Simulation summary

rhombohedral Li2Zn3P2H2 (R-3m) by DFT-r2SCAN -> magnetization M 0.00 μB per atom
tetragonal intermetallic Ti3Rh2 (I4/mmm) by DFT-r2SCAN -> E_f -0.71 eV/atom
B2S3 (Cc) by DFT-HSE06 -> computed band gap 3.70 eV; vs experimental value: B2S3 (phase not stated): band gap = 3.7 eV
rhombohedral CuP3 (copper phosphide) (R3m), spin-unpolarized by r2SCAN+rVV10 -> computed band gap 0.00 eV
triclinic BaMnNbO5 (barium manganese niobium oxide) (P-1) by r2SCAN+U -> maximum atomic magnetic moment μ_max 3.33 μB, magnetization 0.00 T, energy change from FM to the most stable non-FM ordering -12.4 meV per magnetic atom
PrMn2Si2 (I4/mmm) by DFT-r2SCAN -> E_f -0.61 eV/atom
orthorhombic ReBr2Cl2 (Fdd2) by r2SCAN+rVV10 -> maximum atomic magnetic moment μ_max 1.57 μB, magnetization 0.00 T, energy change from FM to the most stable non-FM ordering -101 meV per magnetic atom
monoclinic NpPd2Sb (neptunium palladium antimonide) (P2_1/m) by r2SCAN+rVV10 (remark: the magnetic order is undecided) -> magnetization M 0.00 μB per atom